First-principles data

When ordered HgSe<sub>0.2</sub>Te<sub>0.8</sub> (space group R3m) is calculated with Stillinger-Weber (force field), the lowest ω<sub>opt</sub>(Γ) (< 0 if imaginary) is 21.87 1/cm. We ran MACE-MPA-0 (machine-learned potential) on ordered Ta<sub>0.5</sub>Nb<sub>0.5</sub>Cr<sub>2</sub>C<sub>2</sub>N (space group Imm2) and found that its Voigt–Reuss–Hill shear modulus is 129.6 GPa, its VRH Young's modulus is 336.5 GPa, its maximum phonon frequency at Γ (simulation cell) is 529.5 1/cm, its ΔH<sub>mix</sub> relative to NbCr<sub>2</sub>C<sub>2</sub>N (Amm2) and TaCr<sub>2</sub>C<sub>2</sub>N (Amm2) is 0.117 meV per atom, its Poisson's ratio from the Hill-averaged bulk and shear moduli is 0.299 and its v<sub>L</sub> (polycrystal) is 7.348 km/s. When Hf<sub>3</sub>Rh<sub>2</sub>Cu (space group P4/mmm) is calculated with r²SCAN, the cell volume per atom is 17.0 Å3/atom. When AlB<sub>2</sub>N<sub>3</sub> (space group I-4m2) (+1.5% isotropic strain within the (110) plane) is calculated with HSE12, the calculated lowest direct bandgap is 5.437 eV.